Calculated properties

At the r²SCAN+U level, NiMn5(PO4)6 (space group R3) shows a stiffness coefficient c15 of 0.8 GPa.